BiSb5Te5Se (space group P3m1) was studied in PBE+D3(BJ), where its E_f equals -0.1 eV/atom.

Within DFT-PBE, Y2Sc2HfZrO10 (space group Cm) is found to have an E_f of -3.5 eV/atom.

Within optB88-vdW, GaAlB2N4 (space group P3m1) (remark: doubtful) is found to have a me* of 0.50 m₀.

The (100) surface plane of Cd2ZnS2Se (space group I-4m2) (t_film = 8.1 Å) was studied in PBE0@PBE, where its calculated min. direct gap equals 3.194 eV.

Within hybrid DFT (HSE06), a two-dimensional crystal of HfSn3Te6S2 (remark: doubtful: this k-mesh is coarse for a metal) is found to have an E_vac − EF of 5.5 eV.

InGa5As5Sb (space group P3m1) was studied in DFT (r2SCAN), where its lattice parameter a equals 4.102 angstrom and its length of lattice vector c equals 20.37 angstrom.

Within DFT-PBE, PdNiAlBi (space group Pmn2_1) is found to have a lattice parameter a of 4.179 angstrom, a b of 6.354 angstrom, a length of lattice vector c of 5.279 angstrom, a density of 9.503 g/cm³, an average nearest-neighbor distance ⟨dNN⟩ of 2.600 angstrom and a closest atom–atom distance of 2.549 angstrom.

Within DFT-PBEsol, TiTaSi4 (space group F222) is found to have an average DOS within approximately ±0.4 eV of the Fermi level of 0.270 states/eV per atom.

Within DFT (r2SCAN), the (10-10) surface of LaYO3 (space group R32) (6.9 Å film) is found to have an E_vac − E_CBM of 1.3 eV.

The neutral Y vacancy (VY) in D019 yttrium trialuminide (24-atom simulation cell, Al-rich chemical potentials) was studied in DFT-PBEsol, where its formation energy equals 1.4 eV.

Within r2SCAN+D3(BJ), In3AlGa2S2Se4 (space group Cm) (remark: doubtful: it includes the strain energy of another functional's geometry) is found to have a mixing energy relative to In3Ga3S2Se4 and In3Al3S2Se4 in the Cm structure of 3.649 meV per atom.

Within DFT-PBE, the (11-20) surface plane of SrZn2Sb2 (space group P-3m1) (t_film = 4.6 Å) is found to have an ionization potential of 4.3 eV.

TiTaC2 (space group R-3m) was studied in BLYP, where its average DOS within approximately ±0.4 eV of the Fermi level equals 0.294 states/eV per atom.

The (11-20) surface of CsLiS (space group P63/mmc) (4.3 Å film) was studied in DFT (r2SCAN), where its ionization potential equals 3.6 eV.

Within DFT-PBEsol, a neutral Hf-on-Zr antisite (HfZr) (site 2 of 2) in HfZr3O8 (space group I-42m) (cell size N_atoms = 24) is found to have a mean outward relaxation of the nearest neighbours around the defect of 0.007 angstrom and a maximum displacement of a host atom from its unrelaxed position of 0.023 angstrom.

The (110) surface plane of B1 cerium monosulfide (t_film = 22.1 Å) was studied in DFT (r2SCAN) (remark: doubtful), where its average DOS within approximately ±0.2 eV of the Fermi level equals 2.211 states/eV per atom.

HfNb2TiO8 (space group Cmm2) was studied in DFT (r2SCAN), where its total magnetic moment per atom equals 0.2 μB per atom.

A neutral Sb vacancy in NiFeSb (space group R3m) (24-atom cell) was studied in DFT-PBEsol (remark: doubtful: the moment doesn't fit the electron count, so bands are partly filled on this k-mesh), where its M_tot per cell equals 0.553 Bohr magnetons and its max. atomic spin moment ms equals 2.991 Bohr magnetons.

Within DFT-PBE, LaZnPt4 (space group Cmmm) (remark: doubtful: it includes the strain energy of another functional's geometry) is found to have an E_f of -0.8 eV/atom.

A substitutional Hf impurity at the Nb site (HfNb) in Li2NbBiO6 (space group R-3) (1/4 substitution) was studied in DFT-PBEsol, where its lattice parameter a equals 5.230 angstrom, its length of lattice vector c equals 14.36 angstrom, its avg. dopant–NN distance (6 neighbors) equals 2.054 angstrom and its volume change per atom equals 1.080 %.

NbMo (space group P2/m) was studied in MACE-MPA-0 (machine-learned potential), where its bulk modulus equals 247 GPa.

Within PET-OMAD-S (machine-learned potential), the (010) surface plane of HfZr5N6 (space group C2/m) (t_film = 9.6 Å) is found to have a surface energy σ of 2.8 J/m^2.

Within optB88-vdW, the (010) surface plane of CuInSSe (space group Cc) (t_film = 8.1 Å) (remark: doubtful: it includes the strain energy of another functional's geometry) is found to have a surface energy σ of 0.5 J/m^2.

Within DFT-PBEsol, the (0001) surface of α-quartz GeO2 (space group P3221) (7.6 Å film) is found to have an average nearest-neighbor distance ⟨dNN⟩ of 1.759 angstrom, a film thickness (nucleus to nucleus) of 5.552 angstrom and a closest atom–atom distance of 1.729 angstrom.